Calculated properties

DFT (PBE) gives tetragonal VSi2O6 (P42/mnm, #136) a shear modulus G of 171 GPa and a Young's modulus of 420 GPa.

r2SCAN meta-GGA gives monoclinic Cs2Na(BF4)F2 (Pc, #7) a shear modulus G of 14.2 GPa and a Young's modulus of 36 GPa.